* AlN(0001) (top-layer Al sites: 75% Al-OH, 25% Al-H2O), etch step *Al + *OH + HF(g) + NH3(g) → *Al-F + H2O(g) + NH3(g) (HF turning OH into H2O, with NH3 as the proton's relay), cell area 1.00 nm²: RPBE//r²SCAN+rVV10 (remark: not checked against measurements; other bonds change too; the polar slab has an unscreened field; the surface is metastable, as it has a lower form) reaction energy (from the separated reactants to the separated products) -0.37 eV, reaction energy (from the separated reactants to the adsorbed products, before desorption) -0.42 eV